We ran r2SCAN+U on brannerite-type MnV2O6 (C2/m) and found that its ΔG(OH* → O*) is 2.11 eV and its OH adsorption free energy is 1.49 eV.